Computed values

Compound, Symmetry, Method, Calculated least direct gap [eV]
InNbO3, "I4_1md, #109", HSE06 hybrid DFT, 0.98